4H-SiC, Mg–Mg defect pair (Mg(Si)–Mg(Si)), 4H polytype, charge 0, spin 2, on the hexagonal site of Si and the quasi-cubic site of Si, about C1 symmetry, nucleus: C with 3 Si at 1.82 to 1.84 Å and 1 Mg at 2.08 Å, 3.21 Å from the atom with the most spin | HSE06 hybrid DFT (remark: a state with opposed spins is lower; the ground state is unsure) | ¹³C Fermi contact term a: 7.07 MHz | ¹³C anisotropic hyperfine parameter b (A∥ = a + 2b): 4.69 MHz | atomic spin population (Voronoi partitioning): 0.198 electrons | s-orbital spin population in the atom's PAW sphere: 0.008 electrons | net p-electron spin within the atom's projector augmented-wave sphere: 0.112 electrons
diamond (C), Ge–Mg defect pair (Ge(C)–Mg(C)), charge +1, spin 1/2, about Cs symmetry, nucleus: C with 4 C at 1.52 to 1.55 Å, 2.31 Å from the atom with the most spin, mean of 2 alike | r2SCAN on HSE06 geometries (remark: in a test radical the isotropic part was over 25% off the all-electron value) | ¹³C Fermi contact term a: 18.0 MHz | ¹³C anisotropic hyperfine parameter b (A∥ = a + 2b): 4.87 MHz